Computed values

Within PBEsol, the band of the O-H stretch of weakly hydrogen-bonded OH bonded to Si (4 modes per cell) at the reacting site before the step O-MoOCl3* + H2O → O-MoOCl2(OH)* + HCl (earlier: MoOCl4 binds at O-H and loses Cl as HCl) on α-cristobalite SiO2(101) slab bearing 4.9 single silanols (≡Si-OH) per square nanometer of surface (slab model with a cell area of 1.6 nm²) (remark: not checked against measurements) is found to have an integrated IR absorption intensity per cell, polarised along the surface normal of 150 km/mol.